1. GeNb₂O₆ (space group C2/c, #15): the Bethe-Salpeter equation (on r2SCAN's bands) S1 exciton binding energy (BSE) 0.303 eV, singlet–triplet energy gap ΔEST 67.2 meV, first bright exciton's oscillator strength in its most strongly absorbed polarisation 4.1 per nm³, total oscillator strength per unit volume of the lowest-energy bright exciton 1.36 per nm³, E(first non-dark singlet) − E(S1) 0.000 meV, energy separation from S1 to the first bright excitonic state 0.000 meV
2. K₂₃Bi₉O₂₄ (space group Cm, #8): r2SCAN+rVV10 V/N 21 Å³ per atom
3. KFe2P2 (space group I4/mmm): r2SCAN K0 41 GPa
4. Na₃AlF₆ (space group R3, #146): r2SCAN electronic dielectric constant 1.82, lowest optical phonon frequency at Γ 102 1/cm, highest zone-centre vibrational frequency including the LO shift 674 1/cm, mean polar phonon frequency 155 1/cm
5. MgCoB₄ (space group Cmmm, #65), spin-orbit: if heavy: r2SCAN Allen-Dynes logarithmic average frequency ωln (r2SCAN, any SOC correction included) 54.0 meV, λ × mean-squared phonon energy from r2SCAN (SOC correction included, if any) 846 meV²
6. Cu(CO)(N₂)(BF₄) (space group Cm, #8): r2SCAN+U+rVV10 net magnetic moment μ 0.0 μB per atom
7. (10-10)-oriented HgSn₄ surface (space group P6/mmm, #191): r2SCAN E_vac − EF 4.1 eV
8. SmAcBe₂O₅ (space group P2₁/c, #14): r2SCAN V/N 12 Å³ per atom
9. Rb4Sr3Bi(CO3)4SF3 (space group Pmm2): rev-vdW-DF2 ΔHf -2.2 eV atom⁻¹
10. La₅Ge₃N (space group P6₃/mcm, #193): r2SCAN ΔHf -1.1 eV atom⁻¹
11. Sn5O9 (space group P2/m): r2SCAN K0 124 GPa
12. AlSi2ON3 (space group P21/m), (001) surface: r2SCAN valence band maximum below the vacuum level 6.2 eV
13. Mg₂IrTcO₆ (space group R3, #146), double counting: following, bands: r2scan, kelvin: 600: r2SCAN+DMFT at 600 K relative change in ρ at one-tenth of the assumed scattering rate 19 %, paramagnetic PF (DMFT, 600 K) 6.1 μW/(cm K²), electronic thermal conductivity κe in the paramagnetic state at 600 K from DMFT 2.7 W m-1 K-1
14. Pb₃BiAuS₅ (space group R3m, #160): HSE06 with spin-orbit coupling Rashba character of the spin texture around the valence band maximum in HSE06 58 %
15. Hf₂Ti₃GeO₁₂ (space group Cmm2, #35): r2SCAN ρ 6.46 g/cm^3, formation energy with respect to competing phases 63 meV per atom, cohesive energy 6.77 eV atom⁻¹
16. BeAl₂S₄ (space group I-4, #82): HSE06 calculated band gap Eg 3.9 eV